Calculated properties

Compound  Case  Method  ZPE [eV]
gaseous La(allyl)3⁻  doublet, anion of: tris(allyl)lanthanum  ωB97X-D3(BJ)  5.517